Calculated properties

crystal, space group, case, theory, remark, result
4H-SiC, -, "Ir in an interstitial position, net spin moment: 1 μB for charge +2, 0 μB for charge +1, metastable defect configuration for charge +1", DD-r2SCAN, one charge is never the lowest (negative U); a lower electronic state was found; such values missed their lab check, vertical emission energy if radiative (electron capture at charge +2) 1.05 eV; vertical photoionization energy (electron release from charge +1) 2.50 eV; vertical emission energy if radiative (hole capture at charge +1) 1.01 eV; vertical photoionization energy (hole release from charge +2) 2.45 eV
baddeleyite-type HfO2, -, "substitutional Cu on the Hf site, overall spin moment 1 μB when the defect charge is -2, 0 μB when it is -3", DD-r2SCAN, such values missed their lab check, vertical emission energy if radiative (electron capture at charge -2) 0.45 eV; vertical photoionization energy (electron release from charge -3) 2.69 eV
wurtzite GaN, P6_3mc, "Ir in an interstitial position, net spin moment: 0 μB for charge +3, 1 μB for charge +2, metastable defect configuration for charge +2", HSE06, one charge is never the lowest (negative U); such energies were too low in their lab check, vertical emission energy if radiative (electron capture at charge +3) 0.52 eV; vertical photoionization energy (electron release from charge +2) 2.64 eV; vertical emission energy if radiative (hole capture at charge +2) 0.57 eV; vertical photoionization energy (hole release from charge +3) 2.69 eV
diamond cubic Si, -, "Se on a lattice site, overall spin moment 0 μB when the defect charge is +2, 1 μB when it is +1", HSE06, such energies were too low in their lab check, vertical emission energy if radiative (electron capture at charge +2) 0.58 eV; vertical photoionization energy (electron release from charge +1) 0.63 eV; vertical emission energy if radiative (hole capture at charge +1) 0.51 eV; vertical photoionization energy (hole release from charge +2) 0.56 eV
zinc-blende Si0.5Ge0.5, -, "substitutional Mn on the Si site, ordered alloy, total magnetic moment 4 μB for q = -1 and 5 μB for q = -2", HISS, such values missed their lab check, vertical emission energy if radiative (electron capture at charge -1) 0.42 eV; vertical photoionization energy (electron release from charge -2) 0.67 eV; vertical emission energy if radiative (hole capture at charge -2) 0.68 eV; vertical photoionization energy (hole release from charge -1) 0.93 eV
wurtzite AlN, P63mc, "Y on Al's site next to a vacancy of Al, net spin 2 μB at charge +1 and 3 μB at charge 0, in a metastable form at charge +1", r2SCAN, the same atoms are lower as another defect; may be a broken-symmetry spin state; the spin is unsure; such energies were too low in their lab check, vertical emission energy if radiative (electron capture at charge +1) 4.10 eV; vertical photoionization energy (hole release from charge +1) 0.81 eV
bixbyite In2O3, -, "substitutional S on the O site, overall spin moment 1 μB when the defect charge is +1, 0 μB when it is 0", DD-r2SCAN, one charge is never the lowest (negative U); such values missed their lab check, vertical emission energy if radiative (electron capture at charge +1) 0.64 eV; vertical photoionization energy (electron release from charge 0) 2.99 eV
monoclinic Ga2O3, -, "substitutional W on the Ga site, 6-coordinate Ga site, mean Ga–O bond length 2.00 Å, spin-only moments 0 μB (charge +3) and 1 μB (charge +2)", HISS, the host also self-traps holes; such values missed their lab check, vertical emission energy if radiative (hole capture at charge +2) 1.16 eV; vertical photoionization energy (hole release from charge +3) 3.64 eV
monoclinic ZrO2, -, "substitutional S on the O site, 3-coordinate O site, mean O–Zr bond length 2.09 Å, spin-only moments 0 μB (charge +2) and 1 μB (charge +1)", HSE06, it has rearranged away from the named sites; one charge is never the lowest (negative U); the host also self-traps holes; such energies were too low in their lab check, vertical emission energy if radiative (hole capture at charge +1) 0.33 eV; vertical photoionization energy (hole release from charge +2) 4.74 eV
β-Si3N4, -, "H in an interstitial position, net spin moment: 1 μB for charge 0, 0 μB for charge -1, metastable defect configuration for charge -1", r2SCAN, one charge is never the lowest (negative U); such energies were too low in their lab check, vertical emission energy if radiative (electron capture at charge 0) 1.19 eV; vertical photoionization energy (electron release from charge -1) 4.66 eV; vertical emission energy if radiative (hole capture at charge -1) 0.33 eV; vertical photoionization energy (hole release from charge 0) 3.80 eV
α-Al2O3, -, "substitutional P on the O site, overall spin moment 0 μB when the defect charge is +1, 1 μB when it is 0", HISS, a lower electronic state was found; such values missed their lab check, vertical emission energy if radiative (electron capture at charge +1) 1.70 eV; vertical photoionization energy (electron release from charge 0) 7.29 eV; vertical emission energy if radiative (hole capture at charge 0) 2.16 eV; vertical photoionization energy (hole release from charge +1) 7.75 eV
diamond-cubic Ge, Fd-3m, "Cr on Ge's site, net spin 2 μB at charge 0 and 3 μB at charge -1", r2SCAN, may be a broken-symmetry spin state; such energies were too low in their lab check, vertical emission energy if radiative (electron capture at charge 0) 0.12 eV; vertical photoionization energy (electron release from charge -1) 0.24 eV; vertical emission energy if radiative (hole capture at charge -1) 0.21 eV; vertical photoionization energy (hole release from charge 0) 0.32 eV
HfZrO4, Pc, "W on Hf's site, net spin 0 μB at charge +2 and 1 μB at charge +1", HISS, such values missed their lab check, vertical emission energy if radiative (electron capture at charge +2) 2.02 eV; vertical photoionization energy (electron release from charge +1) 4.14 eV